Calculated properties

Formula  Symmetry  Functional  Remark  Result
Ti8Fe6IrRh  I4/mmm, #139  r²SCAN  doubtful  mass density 7.737 g/cm³; average nearest-neighbor distance ⟨d_NN⟩ 2.572 Å; lattice constant a 4.239 Å; lattice constant c 24.20 Å; mean interatomic distance between rhodium and its 14 nearest neighbouring atoms 2.822 Å; mean interatomic distance between iridium and its 14 nearest neighbouring atoms 2.822 Å
TaNbO5  P4/nmm, #129  r²SCAN  -  mass density 5.936 g/cm³; average nearest-neighbor distance ⟨d_NN⟩ 1.842 Å; lattice constant a 7.058 Å; lattice constant c 3.974 Å; mean interatomic distance between niobium and its 4 nearest neighbouring atoms 1.845 Å
Nb3Ta2N5  Cm  r²SCAN  -  mass density 10.88 g/cm³; average nearest-neighbor distance ⟨d_NN⟩ 2.224 Å; lattice constant a 7.700 Å; cell length b 2.947 Å; lattice constant c 10.04 Å; cell angle beta (conventional cell) 107.9 °
CuAuIn4  I422  r²SCAN  -  mass density 9.529 g/cm³; average nearest-neighbor distance ⟨d_NN⟩ 2.842 Å; mean interatomic distance between gold and its 10 nearest neighbouring atoms 2.865 Å; mean interatomic distance between copper and its 10 nearest neighbouring atoms 2.865 Å
La2Fe3CoAs2N2  Cm, #8  GGA-PBEsol  -  mass density 8.095 g/cm³; average nearest-neighbor distance ⟨d_NN⟩ 2.058 Å; lattice constant a 10.74 Å; cell length b 3.817 Å; lattice constant c 6.824 Å; cell angle beta (conventional cell) 90.19 °
K2H2SSe  P-1, #2  r²SCAN  -  mass density 2.165 g/cm³; average nearest-neighbor distance ⟨d_NN⟩ 1.923 Å; lattice constant a 6.707 Å; cell length b 6.714 Å; lattice constant c 7.294 Å; mean interatomic distance between potassium and its 10 nearest neighbouring atoms 3.264 Å
Pt2PdTe3Se3  P31m  r²SCAN+D3(BJ)  -  mass density 9.251 g/cm³; average nearest-neighbor distance ⟨d_NN⟩ 2.600 Å; lattice constant a 6.765 Å; lattice constant c 5.056 Å; mean interatomic distance between tellurium and its 3 nearest neighbouring atoms 2.650 Å; mean interatomic distance between selenium and its 3 nearest neighbouring atoms 2.584 Å
BaSrSn3O8  Cm, #8  r²SCAN  -  mass density 5.789 g/cm³; average nearest-neighbor distance ⟨d_NN⟩ 2.135 Å; lattice constant a 12.25 Å; cell length b 6.483 Å; lattice constant c 5.456 Å; cell angle beta (conventional cell) 110.2 °
AlGaGe2O7  Cc, #9  r²SCAN  -  mass density 4.528 g/cm³; average nearest-neighbor distance ⟨d_NN⟩ 1.750 Å; lattice constant a 7.206 Å; cell length b 7.888 Å; lattice constant c 9.792 Å; cell angle beta (conventional cell) 111.1 °
SrCaRu4Ga10  C2/m, #12  r²SCAN  -  mass density 7.015 g/cm³; average nearest-neighbor distance ⟨d_NN⟩ 2.545 Å; lattice constant a 11.10 Å; cell length b 7.167 Å; lattice constant c 7.822 Å; cell angle beta (conventional cell) 110.8 °
La3NdS4F4  I4mm, #107  GGA-PBEsol  -  mass density 5.843 g/cm³; average nearest-neighbor distance ⟨d_NN⟩ 2.653 Å; lattice constant a 5.622 Å; lattice constant c 13.76 Å; mean interatomic distance between neodymium and its 4 nearest neighbouring atoms 2.552 Å; mean interatomic distance between lanthanum and its 4 nearest neighbouring atoms 2.539 Å
Zr6IrTeSe  P-62c, #190  r²SCAN  -  mass density 8.327 g/cm³; average nearest-neighbor distance ⟨d_NN⟩ 2.826 Å; lattice constant a 7.696 Å; lattice constant c 7.357 Å; mean interatomic distance between tellurium and its 9 nearest neighbouring atoms 2.963 Å; mean interatomic distance between selenium and its 9 nearest neighbouring atoms 2.943 Å
Yb4Ni8Sn3Pb  P4/mmm, #123  r²SCAN  -  mass density 10.48 g/cm³; average nearest-neighbor distance ⟨d_NN⟩ 2.680 Å; mean interatomic distance between tin and its 8 nearest neighbouring atoms 2.647 Å; mean interatomic distance between lead and its 8 nearest neighbouring atoms 2.799 Å
MnFeAu8Zn6  I4/mmm  r²SCAN  -  mass density 13.71 g/cm³; average nearest-neighbor distance ⟨d_NN⟩ 2.729 Å; lattice constant a 4.361 Å; lattice constant c 26.48 Å; mean interatomic distance between manganese and its 8 nearest neighbouring atoms 2.749 Å; mean interatomic distance between iron and its 8 nearest neighbouring atoms 2.749 Å
Sc12Ir2TeSe3  P-6, #174  r²SCAN  -  mass density 5.743 g/cm³; average nearest-neighbor distance ⟨d_NN⟩ 2.803 Å; lattice constant a 7.548 Å; lattice constant c 7.549 Å; mean interatomic distance between tellurium and its 9 nearest neighbouring atoms 3.008 Å; mean interatomic distance between selenium and its 9 nearest neighbouring atoms 2.940 Å
CuAgZnGeSe4  C2, #5  r²SCAN  -  mass density 5.572 g/cm³; average nearest-neighbor distance ⟨d_NN⟩ 2.439 Å; mean interatomic distance between silver and its 4 nearest neighbouring atoms 2.602 Å; mean interatomic distance between copper and its 4 nearest neighbouring atoms 2.401 Å
3R-AgNiO2  -  r²SCAN  -  mass density 7.282 g/cm³; average nearest-neighbor distance ⟨d_NN⟩ 1.983 Å; mean interatomic distance between silver and its 2 nearest neighbouring atoms 2.077 Å
Y3AuZn2AlGa2  Amm2, #38  r²SCAN  -  mass density 6.995 g/cm³; average nearest-neighbor distance ⟨d_NN⟩ 2.761 Å; lattice constant a 4.256 Å; cell length b 12.19 Å; lattice constant c 6.962 Å; mean interatomic distance between aluminum and its 12 nearest neighbouring atoms 3.036 Å
B2AsP  P-4m2, #115  HSE  -  mass density 4.230 g/cm³; average nearest-neighbor distance ⟨d_NN⟩ 1.994 Å; mean interatomic distance between phosphorus and its 4 nearest neighbouring atoms 1.977 Å; mean interatomic distance between arsenic and its 4 nearest neighbouring atoms 2.045 Å
BaSr3Hf2Se8  Pm, #6  HSE  -  mass density 5.205 g/cm³; average nearest-neighbor distance ⟨d_NN⟩ 2.672 Å; lattice constant a 7.332 Å; cell length b 7.286 Å; lattice constant c 8.733 Å; cell angle beta (conventional cell) 108.2 °
W2O3IBr3  Cm, #8  r²SCAN+rVV10  -  mass density 6.145 g/cm³; average nearest-neighbor distance ⟨d_NN⟩ 2.189 Å; lattice constant a 15.03 Å; cell length b 7.408 Å; lattice constant c 9.000 Å; cell angle beta (conventional cell) 122.4 °
Hg4AgPd4  I4/mmm, #139  r²SCAN  -  mass density 13.75 g/cm³; average nearest-neighbor distance ⟨d_NN⟩ 2.823 Å; lattice constant a 8.851 Å; lattice constant c 4.118 Å; mean interatomic distance between silver and its 12 nearest neighbouring atoms 2.884 Å; mean interatomic distance between palladium and its 12 nearest neighbouring atoms 2.913 Å
FeCo4Si3  Cmmm, #65  GGA-PBEsol  -  mass density 7.556 g/cm³; average nearest-neighbor distance ⟨d_NN⟩ 2.340 Å; lattice constant a 6.301 Å; cell length b 7.255 Å; lattice constant c 3.613 Å; mean interatomic distance between iron and its 8 nearest neighbouring atoms 2.396 Å
Ag4Al3GaS8  C2, #5  HSE  -  mass density 4.059 g/cm³; average nearest-neighbor distance ⟨d_NN⟩ 2.339 Å; lattice constant a 8.124 Å; cell length b 10.40 Å; lattice constant c 8.123 Å; cell angle beta (conventional cell) 90.01 °